Simulation summary

[LDA] AuCuSn2 (P3m1), +1% uniaxial strain parallel to [0001] (remark: doubtful): energy relative to the unstrained cell = 0.967 meV/atom
[PET-MAD-S 1.6 (machine-learned potential)] K2PdC2 (P-3m1), -1.2% uniaxial strain along [0001]: energy relative to the unstrained cell = 3.107 meV/atom, uniaxial stress, positive in tension = -3.441 GPa
[rigid-ion Morse (force field)] TiSiO4 (P2), under biaxial strain of +2% in the (010) plane: energy relative to the unstrained cell = 2.564 meV/atom, mean in-plane stress, positive in tension = 1.349 GPa
[PET-OMat-S (machine-learned potential)] Cd6S3SeTe2 (P3m1), under biaxial strain of +2% in the (11-20) plane: energy relative to the unstrained cell = 4.933 meV/atom, mean in-plane stress, positive in tension = 1.336 GPa
[GGA-PBEsol] Ta2O5 (Cmmm), under biaxial strain of -1% in the (100) plane: energy relative to the unstrained cell = 4.501 meV/atom, mean in-plane stress, positive in tension = -5.123 GPa
[rigid-ion Morse (force field)] ZrSiO4 (I41/amd), -4.5% uniaxial strain along [110]: energy relative to the unstrained cell = 14.22 meV/atom, uniaxial stress, positive in tension = -8.998 GPa
[GGA-PBEsol] bütschliite K2CaC2O6, uniaxially strained by +4.5% along [1-100], zero transverse strain: energy relative to the unstrained cell = 8.734 meV/atom, uniaxial stress, positive in tension = 4.645 GPa
[PET-OMat-S (machine-learned potential)] FePtNi6 (P4/mmm), under biaxial strain of +1.5% in the (001) plane: energy relative to the unstrained cell = 3.713 meV/atom, mean in-plane stress, positive in tension = 3.310 GPa
[GGA-PBEsol] In3Ga2AlN6 (P3m1), +1% uniaxial strain along [0001], other dimensions held: energy relative to the unstrained cell = 1.260 meV/atom, uniaxial stress, positive in tension = 3.225 GPa
[AM05] tetragonal LaOCl (P4/nmm), +3% biaxial strain in the (001) plane: energy relative to the unstrained cell = 12.91 meV/atom, mean in-plane stress, positive in tension = 3.426 GPa
[rigid-ion Morse (force field)] ordered BaZr0.5Ti0.5O3 (Pmm2), uniaxially strained by +1.6% along [100], zero transverse strain (remark: doubtful): energy relative to the unstrained cell = 3.209 meV/atom, uniaxial stress, positive in tension = 4.491 GPa
[PET-OMAD-S (machine-learned potential)] MoSSe, two-dimensional (2D) nanosheet, +1% equibiaxial in-plane strain: energy relative to the unstrained cell = 2.700 meV/atom, mean in-plane stress, positive in tension = 1.452 N/m
[GGA-PBE] ZrPdSn (F-43m), under biaxial strain of +1.5% in the (111) plane: energy relative to the unstrained cell = 6.528 meV/atom, mean in-plane stress, positive in tension = 3.139 GPa
[GGA-PBEsol] LuGaO3 (P63/mmc), -3.6% uniaxial strain along [1-100]: energy relative to the unstrained cell = 9.131 meV/atom, uniaxial stress, positive in tension = -6.698 GPa
[PET-MAD-S 1.6+D3(BJ) (machine-learned potential)] LaScSi2O7 (C2), +2.4% biaxial strain in the (010) plane, other dimensions held: energy relative to the unstrained cell = 15.22 meV/atom, mean in-plane stress, positive in tension = 7.699 GPa
[PET-MAD-S 1.6 (machine-learned potential)] delafossite CuInO2 (R-3m), +0.8% biaxial strain in the (10-10) plane: energy relative to the unstrained cell = 1.414 meV/atom, mean in-plane stress, positive in tension = 2.066 GPa
[GGA-PBEsol] Ba2SrPbO (P4/mmm), under biaxial strain of +3.6% in the (001) plane (remark: doubtful): energy relative to the unstrained cell = 16.04 meV/atom
[GGA-PBE] In4NPAs2 (Pm), +2.4% uniaxial strain parallel to [010]: energy relative to the unstrained cell = 3.325 meV/atom, uniaxial stress, positive in tension = 1.811 GPa
[SevenNet-l3i5 (machine-learned potential)] In2GaSb3 (P3m1), -3% uniaxial strain along [0001], other dimensions held: energy relative to the unstrained cell = 5.370 meV/atom, uniaxial stress, positive in tension = -1.684 GPa
[PET-OMAD-S (machine-learned potential)] monoclinic Ni4B3, under biaxial strain of -3% in the (100) plane: energy relative to the unstrained cell = 18.69 meV/atom, mean in-plane stress, positive in tension = -12.64 GPa
[PBE+D3(BJ)] CuSnO2 (P4mm), -3% uniaxial strain along [100] (remark: doubtful): energy relative to the unstrained cell = 5.864 meV/atom
[Tersoff (force field)] GaAs, under biaxial strain of +1.5% in the (001) plane: energy relative to the unstrained cell = 4.106 meV/atom, mean in-plane stress, positive in tension = 1.899 GPa
[PET-OMAD-S+D3(BJ) (machine-learned potential)] Ga4TeSe2S (R3m), +1.5% biaxial strain in the (0001) plane: energy relative to the unstrained cell = 3.539 meV/atom, mean in-plane stress, positive in tension = 1.577 GPa
[SevenNet-l3i5 (machine-learned potential)] Sn3Se5S, two-dimensional (2D) nanosheet, +1% equibiaxial in-plane strain: energy relative to the unstrained cell = 1.542 meV/atom, mean in-plane stress, positive in tension = 0.559 N/m
[GGA-PBEsol] In6P3As2Sb (P3m1), under biaxial strain of -1% in the (0001) plane: energy relative to the unstrained cell = 2.073 meV/atom, mean in-plane stress, positive in tension = -1.206 GPa
[r²SCAN] V2HfTa2C5 (Immm), +1.6% (010) biaxial strain, out-of-plane dimension fixed (remark: doubtful): energy relative to the unstrained cell = 12.19 meV/atom
[PET-OMat-S+D3(BJ) (machine-learned potential)] BiBr3 (P6322), -4.5% biaxial strain in the (0001) plane, other dimensions held: energy relative to the unstrained cell = 29.91 meV/atom, mean in-plane stress, positive in tension = -3.756 GPa
[MACE-MPA-0 (machine-learned potential)] Sr2TiRuO6 (I4/m), -3.6% biaxial strain in the (100) plane, other dimensions held: energy relative to the unstrained cell = 38.54 meV/atom, mean in-plane stress, positive in tension = -14.83 GPa
[vdW-DF-cx] InSe, two-dimensional (2D) nanosheet, +1% equibiaxial in-plane strain: energy relative to the unstrained cell = 1.373 meV/atom, mean in-plane stress, positive in tension = 0.659 N/m
[GFN1-xTB (tight binding)] PtS2 (P-3m1), +2% (0001) biaxial strain, out-of-plane dimension fixed: energy relative to the unstrained cell = 6.906 meV/atom, mean in-plane stress, positive in tension = 3.445 GPa
[GGA-PBE] zinc-blende CdS (F-43m), +3% (001) biaxial strain, out-of-plane dimension fixed: energy relative to the unstrained cell = 15.49 meV/atom, mean in-plane stress, positive in tension = 2.985 GPa
[GGA-PBE] RbCdGeAs2 (P-1), uniaxially strained by -3.6% along [100], zero transverse strain: energy relative to the unstrained cell = 3.594 meV/atom, uniaxial stress, positive in tension = -1.083 GPa